DFT results

At the GGA-PBEsol level, the V-Cr-Fe compound V4CrFe3 (space group C2, no. 5) (remark: doubtful: the cell and its end members may not have kept one structure) shows an energy of mixing from VCr and VFe in the Imma structure of -9.089 meV/atom.